compound	case	theory	remark	(+1/0) charge transition level above the VBM of InP [eV]
a P vacancy with added F near the interface of Al2O3 on In-terminated InP(001)	2.0 Å into the InP from interface 1, the upper cation-terminated (001) face of InP against Al2O3	TASK	one site in one model; one charge is only metastable; includes a wider rearrangement of the stack; its depth differs with its charge; the same calculation in HSE06 missed its lab check	-0.32